{"formula": "N in place of O at the 180° domain wall on (100) in tetragonal PbTiO3", "case": "with a and b clamped to SrTiO3, charge -1, defect at (0, 0.5, 0.5) of the non-polar parent's cell, one defect per 65 Å² of wall, wall moving held flat", "xc": "r²SCAN+rVV10", "remark": "not checked against measurements; uncorrected for its images' field, which can attract the wall", "domain-wall step barrier through the defect, easier direction [eV]": 0.272, "domain-wall step barrier through the defect, harder direction [eV]": 0.298, "highest overall energy barrier for domain-wall motion past the defect in the easier direction [eV]": 0.354, "overall barrier to wall passage through the defect, higher-barrier direction [eV]": 0.354}
{"formula": "otherwise H-covered Si(001)-2×1, with its top three layers of Ge", "case": "reaction Cl* + H* → HCl(g) (recombinative desorption) at neighbouring atoms of two dimers in one row (Ge-Cl and Ge-H), 2.36 nm² surface cell", "xc": "HSE06-D3(BJ)//r²SCAN+rVV10", "remark": "not checked against measurements; its electronic state is in doubt", "ΔE_rxn (adsorbed products, before desorption) [eV]": 2.56, "product desorption energy [eV]": -0.18}